Q: What does HSE06 with spin–orbit coupling give for conduction electrons in indium aluminum telluride InAlTe2 (No. 140)?
A: The S (900 K, doping 1e+18 cm⁻³) is 18 μV K⁻¹, the S (900 K, doping 1e+19 cm⁻³) is -54 μV K⁻¹ and the S (900 K, doping 1e+20 cm⁻³) is -160 μV K⁻¹.

Q: What does r2SCAN with spin–orbit coupling give for electrons in Tb2O2S (P-3m1)?
A: The S (900 K, doping 1e+18 cm⁻³) is -647 μV K⁻¹, the S (900 K, doping 1e+19 cm⁻³) is -450 μV K⁻¹, the S (900 K, doping 1e+20 cm⁻³) is -257 μV K⁻¹ and the S (900 K, doping 1e+21 cm⁻³) is -106 μV K⁻¹.

Q: What does r2SCAN with spin–orbit coupling give for p-type conduction in CaGeF6 (No. 225) (remark: The holes are so heavy that they may hop rather than move in bands, which the calculation assumes)?
A: The S (900 K, doping 1e+18 cm⁻³) is 911 μV K⁻¹, the S (900 K, doping 1e+19 cm⁻³) is 713 μV K⁻¹, the S (900 K, doping 1e+20 cm⁻³) is 514 μV K⁻¹ and the S (900 K, doping 1e+21 cm⁻³) is 316 μV K⁻¹.

Task: estimate the r2SCAN with spin–orbit coupling result for p-type conduction in BaGeTeO6 (No. 149).
Answer: S (900 K, doping 1e+18 cm⁻³) 876 μV K⁻¹, S (900 K, doping 1e+19 cm⁻³) 677 μV K⁻¹, S (900 K, doping 1e+20 cm⁻³) 479 μV K⁻¹ and S (900 K, doping 1e+21 cm⁻³) 281 μV K⁻¹

Q: What does HSE06 with spin–orbit coupling give for conduction electrons in AsPO5 (No. 19)?
A: The S (900 K, doping 1e+18 cm⁻³) is -549 μV K⁻¹, the S (900 K, doping 1e+19 cm⁻³) is -352 μV K⁻¹ and the S (900 K, doping 1e+20 cm⁻³) is -168 μV K⁻¹.

Task: estimate the r2SCAN with spin–orbit coupling result for p-type conduction in AgBi2CuO2Se2 (No. 115) (remark: The undoped crystal's own electrons and holes change the coefficient by 10 μV/K or more up to 10¹⁹ per cm³ at 600 K and up to 10²⁰ at 900 K, and the second set's often at heavier doping and lower temperature too. Those values, of which some even have their sign reversed, hang on the gap, and on giving electrons and holes the same relaxation time. r2SCAN usually makes a gap too narrow. HSE06 gives these bands a gap of 0.83 eV).
Answer: S (900 K, doping 1e+18 cm⁻³) -136 μV K⁻¹, S (900 K, doping 1e+19 cm⁻³) -33 μV K⁻¹, S (900 K, doping 1e+20 cm⁻³) 333 μV K⁻¹ and S (900 K, doping 1e+21 cm⁻³) 188 μV K⁻¹

Task: estimate the r2SCAN with spin–orbit coupling result for p-type conduction in sodium indium chloride Na3InCl6 (No. 163) (remark: The holes are so heavy that they may hop rather than move in bands, which the calculation assumes).
Answer: S (900 K, doping 1e+18 cm⁻³) 900 μV K⁻¹, S (900 K, doping 1e+19 cm⁻³) 702 μV K⁻¹, S (900 K, doping 1e+20 cm⁻³) 504 μV K⁻¹ and S (900 K, doping 1e+21 cm⁻³) 306 μV K⁻¹

Q: What does HSE06 with spin–orbit coupling give for conduction electrons in Ba2Ca2Sb2S (No. 139)?
A: The S (900 K, doping 1e+18 cm⁻³) is -478 μV K⁻¹, the S (900 K, doping 1e+19 cm⁻³) is -311 μV K⁻¹ and the S (900 K, doping 1e+20 cm⁻³) is -140 μV K⁻¹.

Q: What does r2SCAN with spin–orbit coupling give for p-type conduction in calcium zinc oxide CaZn3O4 (No. 38)?
A: The S (900 K, doping 1e+18 cm⁻³) is 838 μV K⁻¹, the S (900 K, doping 1e+19 cm⁻³) is 640 μV K⁻¹, the S (900 K, doping 1e+20 cm⁻³) is 442 μV K⁻¹ and the S (900 K, doping 1e+21 cm⁻³) is 249 μV K⁻¹.

Q: What does r2SCAN with spin–orbit coupling give for electrons in BaLa2ZnO5 (I4/mcm)?
A: The S (900 K, doping 1e+18 cm⁻³) is -640 μV K⁻¹, the S (900 K, doping 1e+19 cm⁻³) is -442 μV K⁻¹, the S (900 K, doping 1e+20 cm⁻³) is -248 μV K⁻¹ and the S (900 K, doping 1e+21 cm⁻³) is -82 μV K⁻¹.

Task: estimate the r2SCAN with spin–orbit coupling result for conduction electrons in magnesium zinc arsenide MgZn2As2 (No. 164) (remark: The undoped crystal's own electrons and holes change the coefficient by 10 μV/K or more up to 10¹⁸ per cm³ at 600 K and up to 10¹⁹ at 900 K, and the second set's often at heavier doping and lower temperature too. Those values hang on the gap, and on giving electrons and holes the same relaxation time. r2SCAN usually makes a gap too narrow. HSE06 gives these bands a gap of 0.58 eV).
Answer: S (900 K, doping 1e+18 cm⁻³) -240 μV K⁻¹, S (900 K, doping 1e+19 cm⁻³) -306 μV K⁻¹, S (900 K, doping 1e+20 cm⁻³) -211 μV K⁻¹ and S (900 K, doping 1e+21 cm⁻³) -83 μV K⁻¹

Task: estimate the HSE06 with spin–orbit coupling result for conduction electrons in Sn3GeO5 (No. 4).
Answer: S (900 K, doping 1e+18 cm⁻³) -688 μV K⁻¹, S (900 K, doping 1e+19 cm⁻³) -490 μV K⁻¹, S (900 K, doping 1e+20 cm⁻³) -296 μV K⁻¹ and S (900 K, doping 1e+21 cm⁻³) -132 μV K⁻¹

Q: What does HSE06 with spin–orbit coupling give for electrons in TlBS2 (R-3m)?
A: The S (900 K, doping 1e+18 cm⁻³) is -669 μV K⁻¹, the S (900 K, doping 1e+19 cm⁻³) is -471 μV K⁻¹, the S (900 K, doping 1e+20 cm⁻³) is -272 μV K⁻¹ and the S (900 K, doping 1e+21 cm⁻³) is -69 μV K⁻¹.

Q: What does HSE06 with spin–orbit coupling give for conduction electrons in Sr2SiS4 (No. 11)?
A: The S (900 K, doping 1e+18 cm⁻³) is -634 μV K⁻¹, the S (900 K, doping 1e+19 cm⁻³) is -437 μV K⁻¹, the S (900 K, doping 1e+20 cm⁻³) is -246 μV K⁻¹ and the S (900 K, doping 1e+21 cm⁻³) is -98 μV K⁻¹.

Task: estimate the HSE06 with spin–orbit coupling result for conduction electrons in Ba3(BO3)(PO4) (No. 186).
Answer: S (900 K, doping 1e+18 cm⁻³) -579 μV K⁻¹, S (900 K, doping 1e+19 cm⁻³) -381 μV K⁻¹, S (900 K, doping 1e+20 cm⁻³) -191 μV K⁻¹ and S (900 K, doping 1e+21 cm⁻³) -49 μV K⁻¹

Q: What does r2SCAN with spin–orbit coupling give for conduction electrons in lanthanum magnesium tin sulfide La6MgSn2S14 (No. 143)?
A: The S (900 K, doping 1e+18 cm⁻³) is -757 μV K⁻¹, the S (900 K, doping 1e+19 cm⁻³) is -558 μV K⁻¹, the S (900 K, doping 1e+20 cm⁻³) is -360 μV K⁻¹ and the S (900 K, doping 1e+21 cm⁻³) is -164 μV K⁻¹.